DFT results

4-layer MoS$_2$ slab with the stacking sequence AbA/BcB/CaC/BcB, stacking listed bottom to top, anions in uppercase / HSE06 on r2SCAN+rVV10 geometries (remark: not checked against measurements) / proportion of the conduction-band-edge state localised in layer 1 from the bottom: 100 % / proportion of the conduction-band-edge state localised in layer 2 from the bottom: 0.00 % / proportion of the conduction-band-edge state localised in layer 3 from the bottom: 0.00 % / proportion of the conduction-band-edge state localised in layer 4 from the bottom: 0.00 %
a 4-layer stack of InSe in AbbA BccB CbbC BaaB stacking, sites lettered from the bottom, anions in capitals / HSE06 on r2SCAN+rVV10 geometries (remark: not checked against measurements) / proportion of the conduction-band-edge state localised in layer 1 from the bottom: 19 % / proportion of the conduction-band-edge state localised in layer 2 from the bottom: 31 % / proportion of the conduction-band-edge state localised in layer 3 from the bottom: 30 % / proportion of the conduction-band-edge state localised in layer 4 from the bottom: 20 %
4-layer stack of GaS in AbbA BccB AbbA BccB stacking, stacking listed bottom to top, anions in uppercase / r2SCAN+rVV10 (remark: not checked against measurements) / proportion of the conduction-band-edge state localised in layer 1 from the bottom: 6 % / proportion of the conduction-band-edge state localised in layer 2 from the bottom: 46 % / proportion of the conduction-band-edge state localised in layer 3 from the bottom: 40 % / proportion of the conduction-band-edge state localised in layer 4 from the bottom: 8 %
4-layer MoSe$_2$ with AbA BaB AcA CaC stacking, stacking listed bottom to top, anions in uppercase / r2SCAN+rVV10 (remark: not checked against measurements) / proportion of the conduction-band-edge state localised in layer 1 from the bottom: 21 % / proportion of the conduction-band-edge state localised in layer 2 from the bottom: 42 % / proportion of the conduction-band-edge state localised in layer 3 from the bottom: 27 % / proportion of the conduction-band-edge state localised in layer 4 from the bottom: 10 %
few-layer WSe$_2$ (4 layers, stacking order AbA CaC AbA BaB), stacking listed bottom to top, anions in uppercase / rev-vdW-DF2 with spin-orbit coupling (remark: not checked against measurements) / proportion of the conduction-band-edge state localised in layer 1 from the bottom: 17 % / proportion of the conduction-band-edge state localised in layer 2 from the bottom: 47 % / proportion of the conduction-band-edge state localised in layer 3 from the bottom: 30 % / proportion of the conduction-band-edge state localised in layer 4 from the bottom: 6 %
a 4-layer stack of MoSi2N4 in AbBcBbA BcCaCcB AbBcBbA BcCaCcB stacking, sites lettered from the bottom, anions in capitals / rev-vdW-DF2 with spin-orbit coupling (remark: not checked against measurements) / proportion of the conduction-band-edge state localised in layer 1 from the bottom: 0.00 % / proportion of the conduction-band-edge state localised in layer 2 from the bottom: 100 % / proportion of the conduction-band-edge state localised in layer 3 from the bottom: 0.00 % / proportion of the conduction-band-edge state localised in layer 4 from the bottom: 0.00 %
4-layer stack of BN in Ab Bc Cb Ac stacking, stacking listed bottom to top, anions in uppercase / HSE06 on r2SCAN+rVV10 geometries (remark: not checked against measurements) / proportion of the conduction-band-edge state localised in layer 1 from the bottom: 10 % / proportion of the conduction-band-edge state localised in layer 2 from the bottom: 40 % / proportion of the conduction-band-edge state localised in layer 3 from the bottom: 40 % / proportion of the conduction-band-edge state localised in layer 4 from the bottom: 10 %
4-layer WS$_2$ film with an AbA/BcB/AbA/BaB stacking sequence, stacking listed bottom to top, anions in uppercase / HSE06 on r2SCAN+rVV10 geometries (remark: not checked against measurements) / proportion of the conduction-band-edge state localised in layer 1 from the bottom: 0.00 % / proportion of the conduction-band-edge state localised in layer 2 from the bottom: 0.00 % / proportion of the conduction-band-edge state localised in layer 3 from the bottom: 100 % / proportion of the conduction-band-edge state localised in layer 4 from the bottom: 0.00 %